At the DFT-r2SCAN level, MnZnGa [Cmcm] shows a states at the Fermi level per eV per atom of its element (Mn 3d) of 0.49, a states at the Fermi level per eV per atom of its element (Zn 3d) of 0.010, a states at the Fermi level per eV per atom of its element (Ga 4s) of 0.030 and a states at the Fermi level per eV per atom of its element (Ga 4p) of 0.23.
At the DFT-r2SCAN level, VRhZn [P4/nmm] shows a formation energy of -0.42 eV/atom.
At the DFT-r2SCAN level, the 121Sb Mössbauer spectrum of Ca₂Pt₄Ge₃Sb [P4̄m2] shows an isomer shift against InSb (Sb) of 0.83 mm/s, a quadrupole coupling (Sb) of 5.94 mm/s, a field gradient Vzz (Sb) of -13.5 ×10²¹ V/m² and a field gradient's asymmetry (Sb) of 0.00.
According to r2SCAN+rVV10, TlGdAgTe₃ [Cmcm] has a calculated band gap with spin-orbit coupling of 0.00 eV.
At the DFT-r2SCAN level, YScCu₂Si₂ [P3̄m1] shows a unscreened plasma energy of free electrons of 3.15 eV, a least unscreened plasma energy over polarisations of 2.22 eV, a lowest plasmon of 15.41 eV, a plasmonic quality −ε1/ε2 at 633 nm of 0.24, a sunlight absorbed by an opaque piece of 47 % and a daylight through a 10 nm film of 35 %.
According to DFT-r2SCAN, triclinic rubidium niobate has a mean Bader charge (Rb) of 0.88 e, a mean Bader charge (Nb) of 2.79 e and a mean Bader charge (O) of -1.22 e.
According to DFT-r2SCAN, La₃Cu₆Ga₅ [Immm] has a calculated band gap of 0.00 eV.
According to DFT-r2SCAN, Mg₃In₃Ga₂ [C2/m] has an absorption of a small sphere in water (400 to 700 nm) of 4.7 μm²/μm³ and an absorption of a small sphere in water (700 to 1350 nm) of 1.1 μm²/μm³.
According to DFT-HSE06, Na₃SmMn₃O₃(AsO₄)₃ [P6₃/m] (remark: 4f levels left out) has a calculated least direct gap of 3.16 eV.
At the DFT-r2SCAN level, NbPtAu [Cmcm] shows a field gradient Vzz (Nb) of -4.31 ×10²¹ V/m², a field gradient's asymmetry (Nb) of 0.53, a quadrupole coupling size (Nb) of 33.4 MHz and a highest NQR line (Nb) of 5.43 MHz.
At the DFT-r2SCAN level, Ti₂Pd₃Al [Cmmm] shows an electrons per atom (filled shells, Ti 3d) of 2.8, a band centre from the Fermi level (filled shells, Ti 3d) of -1.78 eV, an electrons per atom (filled shells, Pd 4d) of 9.3, a band centre from the Fermi level (filled shells, Pd 4d) of -3.92 eV, an electrons per atom (filled shells, Al 3p) of 2.4 and a band centre from the Fermi level (filled shells, Al 3p) of -3.76 eV.
At the r2SCAN+rVV10 level, Cs₆Ho₂₁S₃₄Cl [C2/m] shows a hole mass (along b) of 1.5 m_e, a hole mass (normal to the ab plane) of 2.5 m_e and a hole mass (along a) of 29 m_e.
According to DFT-r2SCAN, Hf₄Zr₂In₃N₃ [C2/c] has an electrons per atom (filled shells, Hf 5d) of 2.7, a band centre from the Fermi level (filled shells, Hf 5d) of -3.04 eV, an electrons per atom (filled shells, Zr 4d) of 2.8, a band centre from the Fermi level (filled shells, Zr 4d) of -2.78 eV, an electrons per atom (filled shells, In 5s) of 1.1 and a band centre from the Fermi level (filled shells, In 5s) of -5.90 eV.
According to DFT-r2SCAN, La2Ir5Ga2 [R-3m] has a formation energy of -0.76 eV/atom.
According to DFT-r2SCAN, Mg₂Ni₄Ga₃ [Cmce] has a field gradient Vzz (Mg) of 0.82 ×10²¹ V/m², a field gradient's asymmetry (Mg) of 0.63, a quadrupole coupling size (Mg) of 3.96 MHz and a highest NQR line (Mg) of 1.11 MHz.
According to DFT-r2SCAN, Mg₂RhB₆ [Pbam] has a nearest neighbours (B–B) of 1.71 Å, a nearest neighbours (Rh–B) of 2.25 Å and a nearest neighbours (Mg–B) of 2.43 Å.
At the DFT-r2SCAN level, Fe₂Pd₅Pt₅ [C2/m] shows a log moment slope with log volume of 0.51 and a hydrostatic bulk modulus of 216 GPa.
According to DFT-r2SCAN, ScZrSe2 [Imm2] has a mean interband ε2 from 800 to 2500 nm of 16.
According to DFT-r2SCAN, Co₂GeAs [P2₁/c] has a volume of 12.9 Å³/atom.
According to DFT-r2SCAN, the 189Os Mössbauer spectrum of Cs₃NaOs₂O₉ [P6₃/mmc] has an isomer shift against a source of ¹⁸⁹Ir (Os) of -1.87 mm/s.
According to DFT-r2SCAN, CaCu3Ru4O12 [Im-3] has a reflectance (450 nm) of 24 %, a reflectance (550 nm) of 26 %, a reflectance (633 nm) of 28 % and a reflectance (650 nm) of 27 %.
At the DFT-r2SCAN level, LiTl₂Pu₃O₁₂ [R3̄m] shows a formation energy of -2.10 eV/atom.
According to DFT-r2SCAN, Ba₄PdSn [C2/c] has a net spin moment (with spin-orbit coupling) of 0.57 μB per formula unit.
According to r2SCAN+rVV10, C₃H₁₅Mo₃N₃S₄ [P1̄] has an electron effective mass of 12.00 m_e.